Computed values

With DFT-PBE, we obtain for neutral antisite Si on the Hf sublattice (site 2 of 2) in Hf₂GeSiO₈ [I-4] (24-atom cell, μ_i = μ_i(pure element)) a defect formation energy of 6.80 eV.
Calculations on ZnCdTe₂ [P-4m2] with DFT-r2SCAN yield a bulk modulus of 45 GPa.
Calculations on C substituting for N (site 2 of 4) in HfZr5N6 [P2/m] (1 in 12) with MACE-MPA-0 (machine-learned potential) yield a substitution energy of 1.23 eV.
Calculations on a neutral N monovacancy (next to 3 Mo and 3 W) in WMo₃N₄ [P-3m1] (32 atoms per supercell) with DFT-PBEsol yield a mean outward shift of the defect site's first shell of neighbours of -0.013 Å and a largest shift of a host atom of 0.070 Å.
Calculations on FeRu3 [Pm-3m] with DFT-r2SCAN (remark: doubtful) yield a density of states within about 0.4 eV of the Fermi level of 0.855 states/eV per atom, a spin polarisation near the Fermi level of 12.93 % and a largest spin moment on one atom of 2.866 μB.
With DFT-PBEsol, we obtain for the (11-20) surface of NiHg2CdPb2 [R-3m] (9.3 Å film) a surface energy of 0.55 J/m².
Calculations on CoNiGeSi [P21/m] with MACE-MPA-0 (machine-learned potential) (remark: without LO-TO splitting) yield a top optical phonon of 359 cm⁻¹.
With PET-OMAD-S (machine-learned potential), we obtain for Si₃C₂Ge [Imm2] a bulk modulus of 152 GPa.
Calculations on MoAl₁₂ [Im-3] with DFT-r2SCAN yield a density of states within about 0.4 eV of the Fermi level of 0.297 states/eV per atom.
With DFT (LDA), we obtain for the (1 1 0) face of HfTi₂ [C2/m] (11.5 Å slab) a surface energy of 2.20 J/m².
With DFT-r2SCAN, we obtain for a neutral Te monovacancy (6-fold site) in a sheet of GeIn₂Te₄ (28 atoms per supercell) (remark: doubtful: the cell's symmetry or starting geometry may have kept it from a lower structure) a mean outward shift of the defect site's first shell of neighbours of 0.135 Å and a largest shift of a host atom of 0.303 Å.
With PBE+D3(BJ), we obtain for a neutral Se monovacancy (next to 3 Ge) in SnGeSe₄ [P-3m1] (24-atom cell, μ_i = μ_i(pure element)) a defect formation energy of 0.78 eV.
With rSCAN, we obtain for substitutional Cl on the O site (site 4 of 4) in HfSnSi₂O₈ [Cmm2] (1 in every 16 substituted) (remark: doubtful: it includes the strain energy of another functional's geometry) a substitution energy of 4.54 eV.
With PBE0@PBE, we obtain for Cs₂PbSnBrCl₅ [I4mm] a calculated band gap of 2.49 eV.
Calculations on substitutional I on the S site in CdHgSTe [R3m] (1 in every 7 substituted) with DFT-PBEsol (remark: doubtful) yield a substitution energy of -0.11 eV.
With DFT-PBE, we obtain for a neutral W monovacancy in α-WSi₂ (biaxially strained by -0.5% in the (001) plane, supercell of 27 atoms, tungsten-rich) (remark: doubtful: it includes the strain energy of another functional's geometry) a defect formation energy of 3.02 eV.